{"compound": "Co3As2O6", "space_group": "I-43m, no. 217", "system": "gap: HSE06, wavelength: 589, thickness: 500", "method": "r²SCAN+U with independent particles and HSE06's gap, at 589 nm", "refractive index at 589 nm, if that lies below the direct gap": 1.93, "birefringence at 589 nm, if that lies below the direct gap": 0.003}
{"compound": "La2FeN3", "space_group": "Immm", "method": "DFT (r2SCAN)", "formation energy [eV per atom]": -1.19}